Sr₃SbO₆ (R-3), Ta substituting for Sr (Ta(Sr)) (site 1 of 2), 1/12 substitution by GGA-PBEsol => density of states within about 0.4 eV of the Fermi level 0.441 states/eV per atom
Y3Sc2InN6 (Cm), La substituting for Y (site 2 of 3), 1 in 6 by r2SCAN+SOC => substitution energy 1.7 eV
Sn₄Ge₄Se₇S₅ (P1) by r2SCAN-L (remark: doubtful: it includes the strain energy of another functional's geometry) => energy of mixing from SnGeSe3 and SnGeS3 in the P21/c structure 5.293 meV/atom
IrPTe (Pca2₁), (010) slab, t_film = 12.1 Å by HISS => computed band gap 1.6 eV